{"compound": "Na4PbGe2S6", "space_group": "C2", "method": "DFT (r2SCAN)", "nearest-neighbour Ge–S distance [Å]": 2.22, "nearest-neighbour Na–S distance [Å]": 2.86, "nearest-neighbour Pb–S distance [Å]": 3.00}